DFT results

We ran WC on the tetragonal Hf-Pd compound Hf3Pd5 (110) surface (space group P4/mmm, #123) (9.6 Å film) (remark: doubtful: it includes the strain energy of another functional's geometry) and found that its E_surf is 1.83 J m-2. We ran DFT-HSE06 on the Ti_{Zr} defect (site 2 of 2) in trigonal hafnium zirconium chromium nitride (Hf2Zr3CrN6) (space group P-3m1, #164) (1 in 9) and found that its net μ_spin per cell is 5.423 μ_B and its largest local magnetic moment (spin contribution) is 2.211 μ_B.